Calculated properties

compound	symmetry	case	functional	volume per atom [Å^3/atom]
Al2 As5 Ga3	No. 119	biaxial ε_∥ = -1%, (001) plane	PET-MAD-S 1.6 (machine-learned potential)	22.6
Ag1 Au4 Sn1	No. 12	-	DFT-PBEsol	17.8
As2 O2 Se1	No. 139	-	vdW-DF-cx	14.7
In4 Li1 Y5	No. 123	P = 3 GPa	DFT (r2SCAN)	24.9
Al4 Ba1 Pb1 Se4 Te4	No. 21	-	DFT (r2SCAN)	31.6
Bi1 Ca2 Na1 O5	No. 71	-	DFT (r2SCAN)	15.1
SrMoO3	Imma	+1.6% biaxial strain in the (001) plane	HSE03	12.6
Mo1 S2 Te2 Zr1	No. 187	-	vdW-DF-cx	22.2
InSbSeTe2	R3m	at 2 GPa	DFT (LDA)	26.9
Hf4 Ru5 Zn1	No. 123	P = 10 GPa	PET-MAD-S 1.6 (machine-learned potential)	15.4
TiNb2WSe8	Pmm2	-	BEEF-vdW	23.7
CdMnSe2	Cm	+1.6% biaxial strain in the (001) plane	DFT (r2SCAN)	27.5